Crystal, Symmetry, Theory, Remark, Density [g/cm3]
KNaWO2F4, P4/nmm, DFT-r2SCAN, -, 3.98
SnGe2Te2Se, Cmc21, r2SCAN+rVV10, elastically unstable, 4.93
Ru2La5Sb, I4/mcm, DFT-r2SCAN, -, 7.38
cuprous phosphate, I-42m, DFT-r2SCAN, -, 5.32
VAg2F6, P42/mnm, r2SCAN+U, -, 4.65
NbAgK2S4, Fddd, r2SCAN+rVV10, -, 3.14
Nb2ScO6, P21/c, DFT-r2SCAN, -, 5.08
Lu2Co7, R-3m, DFT-r2SCAN, -, 10.2
Zn5Ag2Sr, Immm, DFT-r2SCAN, -, 6.81
Sr2P3, Pnna, DFT-r2SCAN, -, 3.62
CuCa2Ba, Cmcm, DFT-r2SCAN, -, 3.08
ScPdSr2O6, P21/c, DFT-r2SCAN, -, 5.54
Ag3PF8, C222, r2SCAN+rVV10, -, 4.69
silver tetrathioarsenate, P-43n, DFT-r2SCAN, -, 5.05
Ga5In, Cmmm, DFT-r2SCAN, -, 6.62
BiInAg, Immm, r2SCAN+rVV10, -, 9.79